DFT results

Formula	Symmetry	Method	Result
monoclinic Na4V2O7	C2/m	r2SCAN meta-GGA	effective hole mass parallel to b 2.9 mₑ; hole effective mass at 17° from [101] 4.8 mₑ; hole effective mass at 5° from [10−1] 6.3 mₑ
trigonal CsPbHoBr6	P312	r2SCAN+rVV10	hole effective mass in the ab plane 4.4 mₑ; hole effective mass along c 10 mₑ